Calculated properties

Formula	Space group	Case	Method	Surface energy [J/m²]
(0001) LaTiGe3 surface	P63/mmc	a half-occupied layer of Ti termination above LaGe3	r²SCAN	1.33
(10-11) PbNiF6 surface	R-3	a half-occupied layer of Ni termination above F	r2SCAN+U	0.70
(130) LaSi2P6 surface	Cmc21	P (out of LaSiP2) termination above P, 3 P, LaSiP (out of LaSiP2) and LaSiP	r²SCAN	0.87
Pr2AuP3	Pnma	(001) surface, ending in Pr over 2 P	r²SCAN	1.07
(001) Sc4AsTe4 surface	C2/m	Te termination above Sc and Te	r2SCAN+rVV10	0.44
(101) CaAu2 surface	Imma	2 Au termination above Ca	r²SCAN	1.02
(001) Sc5As4Te surface	Immm	a half-occupied layer of ScTe termination above As	r²SCAN	0.73
(10-1) AgRhF6 surface	P-1	F termination above 2 F	r²SCAN	0.25
(10-11) Zr3C2N surface	P-3m1	a half-occupied layer of Zr termination above C, Zr and N	r²SCAN	2.50
(110) A15 V3Ga surface	-	a half-occupied layer of Ga termination above 2 V	r²SCAN	2.46
(010) Sr3In4Pb surface	Cmcm	2 Sr termination above 2 In	r²SCAN	0.50
AgHg2BS4	Pmn21	(010) surface, ending in 2 S over 2 Hg	r²SCAN	0.23
Rh6Sn4B	P63/mmc	(0001) surface, ending in half a plane of Sn over 3 Rh	r²SCAN	1.46
(10-10) Co3GaGe2 surface	P6/mmm	a half-occupied layer of CoGa termination above Ge	r²SCAN	1.76
(110) K2CuF4 surface	Cmce	F termination above KF	r²SCAN	0.41
(10-10) La3FeSiS7 surface	P63	a half-occupied layer of Fe termination above S	r²SCAN	0.66